the reaction SiIN(CH3)2* → SiN(CH3)2* + I* on Si-terminated C54-TiSi2(111) by r²SCAN+rVV10//rev-vdW-DF2 (remark: not checked against measurements) -> reaction energy at infinite separation of the adsorbed species 0.16 eV
Ge(111) covered by 1 ML Cl (one per top Ge atom), etch step (*Ge)3GeCl + Cl2(g) → (*Ge)2GeCl2 + *GeCl (Cl2 breaking the Ge-Ge back bond), 1.25 nm² surface cell by HSE06-D3(BJ)//r²SCAN+rVV10 (remark: not checked against measurements; an adsorbed atom ends beneath the surface) -> reaction energy from the separated reactants to the product, at the best site found 0.21 eV
β-Si3N4(0001) with 6.0 NH2 and 6.0 NH per nm², reaction N-H* + SiHCl3 → N-SiHCl2* + HCl (first ligand exchange), 1.50 nm² cell by HSE06-D3(BJ)//r²SCAN+rVV10 (remark: not checked against measurements) -> net reaction energy including product desorption, from separated reactants to separated products -0.32 eV, reaction energy to the adsorbed product state, referenced to the separated reactants, before desorption -0.96 eV, energy required to desorb the gaseous product 0.63 eV
reaction O2* → 2 O* on Si-terminated MnP-type RhSi(011) (axes b < a < c) by RPBE//rev-vdW-DF2 (remark: not checked against measurements) -> reaction energy at infinite separation of the adsorbed species -2.20 eV
hydrogen-covered silicon (001) 2×1 surface, reaction H* + H* → H2(g) (recombinative desorption) with one atom from each of two neighbouring top atoms that aren't dimerised (SiH-H and SiH-H), 2.36 nm² surface cell by ωB97M-V//r²SCAN+rVV10 (remark: not checked against measurements) -> net reaction energy to the desorbed, separated products 0.33 eV, ΔE(ads. products), pre-desorption reaction energy 0.28 eV, energy required to desorb the gaseous product 0.05 eV
the reaction MoO(NH3)Cl3* → MoOCl3* + NH3* on Mo/N-terminated β-Mo2N(001) by r²SCAN+rVV10//rev-vdW-DF2 (remark: this method puts whole depositions too far uphill; the program warned about an electronic state) -> reaction energy at infinite separation of the adsorbed species -0.06 eV
reaction Al(CH3CH(CH2)CH3)2(iPr-amd)* → Al(CH3CH(CH2)CH3)2* + iPr-amd* on Al/Ni-terminated NiAl(110), iPr-amd: N,N'-diisopropylacetamidinate by r²SCAN+rVV10//rev-vdW-DF2 (remark: this method puts whole depositions too far uphill) -> reaction energy at infinite separation of the adsorbed species -0.39 eV
Al(CH3)3F* → Al(CH3)2F* + CH3* on Mo(321) by rev-vdW-DF2 (remark: this method puts whole depositions too far uphill; a bond is so stretched that an adsorbate may be little more than its pieces) -> reaction energy at infinite separation of the adsorbed species -1.26 eV
reaction Rh(hfac)* + H* → Rh* + Hhfac* on Rh(211), Hhfac: hexafluoroacetylacetone (enol), hfac: hexafluoroacetylacetonate by optB88-vdW//rev-vdW-DF2 (remark: this method puts whole depositions too far uphill) -> reaction energy at infinite separation of the adsorbed species 0.19 eV
a-Zn2SiO4, reaction Si-O + H2O → Si-OH + H-O of one molecule with one Si-O bond, one scissile bond (1.6 Å, chosen for a low TS), attacked Si center bound to 4 O, leaving-group O to 1 Si and 1 Zn at 109° to the scissile bond by rev-vdW-DF2 on r²SCAN+rVV10 geometries (remark: the same calculation in r2SCAN+rVV10 missed its lab check on reaction energies; a learned potential made the glass; other bonds change too; the search is unsure in glasses with a metal) -> reaction energy ΔE referenced to the isolated molecule and the bare glass, negative if favorable -0.46 eV
hydroxylated monoclinic-phase HfO2 (001), bridging OH site density 7.6 per nm², reaction O-H* + O-HfCl3* → (O)2HfCl2* + HCl (later ligand exchange; following O-H* + HfCl4 → O-HfCl3* + HCl; the grafted Hf is bonded to two O and one OH of the surface; one surface proton has also moved), 1.06 nm² surface cell by rev-vdW-DF2//r²SCAN+rVV10 (remark: not checked against measurements) -> energy change of reaction to the separated products at the most favorable site identified 1.42 eV
SiOCH model surface of methylated a-SiO2 (2.8 Si-CH3/nm², 1.4 OH/nm²), reaction APTES → C9H22NO3Si* + H* (by N-H scission, opening one of the surface's Si-O bonds; APTES = (3-aminopropyl)triethoxysilane), 1.45 nm² supercell by r²SCAN+rVV10 (remark: not checked against measurements; one patch of a glass that a learned potential made; the slab may have a lower form) -> ΔE, separated reactants → adsorbed products -0.90 eV
otherwise hydrogen-covered silicon (001)-(2×1) surface, reaction SiH2(g) → SiH2* (addition to dangling bonds; the Si atom bridges the two sites) at the two atoms of one dimer (bare Ge and bare Ge), 2.36 nm² surface cell by r²SCAN+rVV10 (remark: not checked against measurements; a structure isn't fully relaxed) -> reaction energy at the most stable site found, from separated reactants to product -3.47 eV
reaction Ru(chd)(CO)3* → Ru(cyclo[CH2CHCHCHCHCH])(CO)3* + H* on Ru(10-11), chd: 1,3-cyclohexadiene by RPBE//rev-vdW-DF2 (remark: this method puts whole depositions too far uphill) -> reaction energy at infinite separation of the adsorbed species -0.36 eV
Cl-covered W(110) (3.5 Cl atoms per nm² on the terrace), etch step *WOCl + *Cl → WOCl2(g) (the W is an adatom, and takes Cl from the terrace), 1.13 nm² surface cell by rev-vdW-DF2//r²SCAN+rVV10 (remark: not checked against measurements) -> reaction energy with the adsorbed products as the final state 1.07 eV, ΔEr to the lowest-energy adsorbed product found 0.76 eV
C2H6* dissociation to 2 CH3* on the Si termination of NiSi2(111) by r²SCAN+rVV10//rev-vdW-DF2 (remark: not checked against measurements) -> reaction energy at infinite separation of the adsorbed species -1.31 eV
a-TiO2 (4.1 OH/nm²), reaction O-H* + Ti(NMe2)4 → O-Ti(NMe2)3* + HNMe2 (Ti(NMe2)4 = tetrakis(dimethylamido)titanium), 1.46 nm² supercell by r²SCAN+rVV10 (remark: not checked against measurements; one patch of a glass that a learned potential made) -> ΔE, separated reactants → adsorbed products -2.55 eV, net reaction energy with reactants and products at infinite separation -1.88 eV, energy of desorption of the volatile product 0.67 eV
(3 NH2 + 1 NH3) per 4 top Al atoms on AlN(0001), reaction N-H* + Ru(EtCp)(NC4H4) → N-Ru(NC4H4)* + EtCpH (Ru(EtCp)(NC4H4) = (ethylcyclopentadienyl)(pyrrolyl)ruthenium), 1.00 nm² supercell by r²SCAN+rVV10 (remark: not checked against measurements; the polar slab has an unscreened field) -> ΔE, separated reactants → adsorbed products -0.22 eV
the reaction CH3C(CH3)NC(CH3)(O)O* → CH3C(CH3)NC(CH3)O* + O* on Cu(111) by RPBE//rev-vdW-DF2 (remark: not checked against measurements) -> reaction energy at infinite separation of the adsorbed species 0.17 eV
otherwise clean Si(001)-2×1 in which the first atom's dimer partner is one Ga atom, reaction H* + H* → H2(g) (recombinative desorption) at neighbouring atoms of two dimers in one row (Si-H and Si-H), 2.36 nm² surface cell by rev-vdW-DF2//r²SCAN+rVV10 (remark: not checked against measurements; a bare dimer is flat rather than buckled in some state) -> net reaction energy to the desorbed, separated products 1.80 eV, ΔE(ads. products), pre-desorption reaction energy 1.96 eV
amorphous LaAlO3, reaction La-O + NH3 → La-NH2 + H-O of one molecule with one La-O bond, at one 2.45 Å bond picked as typical, with the attacked La bonded to 6 O, and the leaving O to 1 Al and 3 La at angles of 99°, 112° and 121° to the bond by r²SCAN on r²SCAN+rVV10 geometries (remark: the same calculation in r2SCAN+rVV10 missed its lab check on reaction energies; a learned potential made the glass; other bonds change too; the search is unsure in glasses with a metal; the attacked bond doesn't fully break) -> reaction energy ΔE referenced to the isolated molecule and the bare glass, negative if favorable 1.97 eV
reaction Sc(Me-amd)Cp2* + H* → Sc(Me-amd)(Cp)* + CpH* on Al/Sc-terminated Al3Sc(111), Me-amd: N,N'-dimethylacetamidinate by rev-vdW-DF2 (remark: this method puts whole depositions too far uphill) -> reaction energy at infinite separation of the adsorbed species -0.29 eV
the reaction O2* → 2 O* on Ir(111) precovered with 3.1 acac per nm², 1.61 nm² cell, acac: acetylacetonate by RPBE//rev-vdW-DF2 (remark: not checked against measurements; the layer rearranges into a lower form than its reference; an adsorbed state may be short-lived; the layer has a lower arrangement that the search missed; the search may have missed a lower arrangement of the layer) -> reaction energy at infinite separation of the adsorbed species -2.16 eV
a-Ta2O5 (4.7 OH/nm²), reaction Ru(EtCp)(dmpd) → Ru(EtCp)* + dmpd* (Ru(EtCp)(dmpd) = (2,4-dimethylpentadienyl)(ethylcyclopentadienyl)ruthenium), 1.27 nm² supercell by rev-vdW-DF2//r²SCAN+rVV10 (remark: not checked against measurements; one patch of a glass that a learned potential made; the slab has a lower form) -> ΔE, separated reactants → adsorbed products 1.66 eV